ordered Mg0.75Cd0.25Te (P-43m, cubic), K_i, atomically ordered alloy by DD-RSH-CAM -> distance between K and its nearest neighbor Mg in the +1 charge state 3.08 Å